## triclinic MnAuF3 [P1]
r²SCAN+U results
remark: the magnetic order is undecided
maximum on-site magnetic moment: 4.01 Bohr magnetons
saturation magnetization: 0.67 T
magnitude of the spin polarization at the Fermi level: 26 %
energy gain of the FM state over the most stable alternative spin configuration: 0.0 meV per magnetic atom

## tetragonal V2OCl4 [P4_2/m]
r²SCAN+U+rVV10 results
maximum on-site magnetic moment: 1.45 Bohr magnetons
saturation magnetization: 0.33 T
energy gain of the FM state over the most stable alternative spin configuration: 1 meV per magnetic atom

## ZnNi2GeO5 [C2]
r²SCAN+U results
maximum on-site magnetic moment: 1.68 Bohr magnetons
saturation magnetization: 0.07 T
energy gain of the FM state over the most stable alternative spin configuration: -57 meV per magnetic atom

## orthorhombic Cr3CoB2 [Fmm2]
r2SCAN results
remark: the magnetic order is undecided
maximum on-site magnetic moment: 0.74 Bohr magnetons
saturation magnetization: 0.00 T
magnitude of the spin polarization at the Fermi level: 0.00 %
energy gain of the FM state over the most stable alternative spin configuration: -2 meV per magnetic atom

## orthorhombic NaCr2OF5 [Pmc2_1]
r²SCAN+U results
maximum on-site magnetic moment: 2.31 Bohr magnetons
saturation magnetization: 0.00 T
energy gain of the FM state over the most stable alternative spin configuration: -52 meV per magnetic atom

## NaCo2Se2 [I4/mmm]
PBEsol results
maximum on-site magnetic moment: 0.81 Bohr magnetons
saturation magnetization: 0.25 T
magnitude of the spin polarization at the Fermi level: 27 %
energy gain of the FM state over the most stable alternative spin configuration: 8 meV per magnetic atom

## monoclinic FeIn2Si [Cm]
r2SCAN results
maximum on-site magnetic moment: 2.38 Bohr magnetons
saturation magnetization: 0.00 T
magnitude of the spin polarization at the Fermi level: 0.00 %
energy gain of the FM state over the most stable alternative spin configuration: -57 meV per magnetic atom

## hexagonal CrNb14N15 [P-62m]
r2SCAN results
maximum on-site magnetic moment: 1.70 Bohr magnetons
saturation magnetization: 0.00 T
magnitude of the spin polarization at the Fermi level: 0.00 %
energy gain of the FM state over the most stable alternative spin configuration: -29 meV per magnetic atom